DFT results

1. YAgSSe (P21), As substituting for Se, 1 in 8: DFT (r2SCAN) largest spin moment on one atom 0.236 μB